DFT results

| crystal | space group | system | theory | calculated band gap [eV] |
|---|---|---|---|---|
| ZnAlPS | - | (11-20) thin film, roughly 13 angstroms thick, using the ordered phase's crystallographic axes, outermost phosphorus atoms replaced by nitrogen | HSE | 2.76 |
| La3Zn2 | I4/mmm, No. 139 | - | HISS | 0.00 |
| Sc3In2Se6 | C2/m | (010) surface, 17.3 Å film | HSEsol | 0.00 |
| AgSbS(100) | Pnma, No. 62 | 6.2 Å thick layer | GGA-PBEsol | 0.38 |
| Ta3Mo | - | (001) film, about 11 Å thick ({332} on the underlying cubic axes), with Hf for the outermost Ta | HISS | 0.00 |
| Au6AgIn3 | P21/m | (010) surface, 4.6 Å film | GGA-PBEsol | 0.00 |
| YScCTe(11-20) | P6_3mc, No. 186 | 3.7 Å thick layer | HSE | 2.32 |
| Sc3Ru2Ir | P4/mmm | - | HSE | 0.00 |
| W3Al8 | - | (100) thin film, approximately 13 Å in thickness, {320}-oriented in the parent tetragonal frame, copper in place of the outermost aluminum | GGA-PBEsol | 0.00 |
| SrAgGa6 | P4/mmm, No. 123 | - | HSE12s | 0.00 |
| Al2BPAs2 | P3m1 | - | HSE | 1.09 |
| Y4Co2Pd | C2/m, No. 12 | - | HSE | 0.00 |
| ordered IrIn0.5Ga0.5(110) | P4/mmm, No. 123 | 6.3 Å thick layer | r²SCAN | 0.00 |
| V5GaAl2(100) | I4/mmm, No. 139 | 5.5 Å thick layer | r²SCAN | 0.00 |
| FeRhCo2 | I-4m2, No. 119 | - | HSE | 0.00 |
| V3W2Mo3 | Immm | (100) surface, 7.7 Å film | HISS | 0.00 |